DFT results

At the MACE-MPA-0 (machine-learned potential) level, Au2Pd3Pt (space group P4/mmm) shows a K0 of 158 GPa. At the PET-OMAD-S (machine-learned potential) level, Pd5S2 (space group C2/c) shows a K0 of 150 GPa.